DFT results

We ran HSE06 on NaLiZrF6 (P312) (remark: doubtful) and found that its hole effective mass (harmonic mean over directions) is 8.355 m0.
When Y2InSbO7 (Ama2) is calculated with LDA, the hole effective mass (harmonic mean over directions) is 2.183 m0.
We ran r2SCAN+rVV10 on MgZn4S5 (R3m) and found that its hole effective mass (harmonic mean over directions) is 0.493 m0.
We ran r2SCAN+D3(BJ)-ATM on Ca3AlO4F (I4/mcm) and found that its hole effective mass (harmonic mean over directions) is 1.834 m0.